First-principles data

We ran r2SCAN molecular dynamics on the B primary knock-on atom (PKA) in cubic boron nitride (space group F$\bar{4}$3m) (one 117 eV recoil event along [-1 1 0.2] in a 184-atom cell at 0 K, 4-fold coordinated by N, launched 43° from the vector to a bonded neighbour, initial line of flight passing 0.3 Å from the B atom 2.5 Å ahead) and found that its time to peak potential energy is 33.9 fs, its distance between the recoiling atom and its original site at the time of maximum PE is 3.95 Å, its closest approach between any two boron atoms in the cell is 0.83 Å, its minimum B–N pair separation r$_{min}$ attained in the simulation box is 0.81 Å and its closest approach between any two nitrogen atoms in the cell is 1.20 Å.